[DFT-PBE] SbAlNP [R3m, rhombohedral], using the GaAlNP cell parameters: density of states within about 0.2 eV of the Fermi energy = 0.293 states/eV per atom, average band velocity magnitude at E_F = 6.016 10⁵ m/s